{"formula": "H2 adsorbed on Ru(0001) precovered with 0.6 cymene per nm²", "case": "1.59 nm² cell, cymene: p-cymene", "xc": "r2SCAN+rVV10//rev-vdW-DF2", "remark": "the same calculation in rev-vdW-DF2 missed its lab check on clean surfaces; it may split as it lands; the clean surface's cell may differ in width", "ΔE_ads relative to the clean surface (positive = weaker adsorption) [eV]": 0.05}
{"formula": "adsorbed MoO2I on Mo(110) with preadsorbed C at 8.9 atoms/nm²", "case": "slab area 1.12 × 10⁻¹⁴ cm² per cell", "xc": "rev-vdW-DF2", "remark": "this method missed its lab check on clean surfaces; the surface itself rearranges; the layer rearranges into a higher form than its reference, and a lower one may exist; a bond is so stretched that an adsorbate may be little more than its pieces; an adsorbed state may be short-lived; the layer has a lower arrangement that the search missed; may include a further rebuilding of the surface", "ΔE_ads relative to the clean surface (positive = weaker adsorption) [eV]": -0.02}